Task: estimate the DFT-HSE06 result for tetragonal AgMn2InTe4 (space group I-42m).
Answer: calculated direct band gap 2.074 eV and maximum local spin moment 4.606 Bohr magnetons